Computed values

formula	system	theory	remark	result
reaction NO* → N* + O* on Sc/Si-terminated ScSi(010) (axes c < a < b)	-	rev-vdW-DF2	not checked against measurements; the program warned about an electronic state	energy of reaction with all species adsorbed separately -2.33 eV
Co(0001) (clean surface)	reaction [C6H5N]H* + Hf(NMe2)4 → [C6H5N]Hf(NMe2)3* + HNMe2 (Hf(NMe2)4 = tetrakis(dimethylamido)hafnium) at a full inhibitor layer of aniline (bound by aniline → C6H6N* + ½ H2; 2.0 per nm²), in-plane cell area 1.47 nm²	optB88-vdW//r2SCAN+rVV10	not checked against measurements; the separated products may be too high	reaction energy from the separated reactants to the separated products -0.95 eV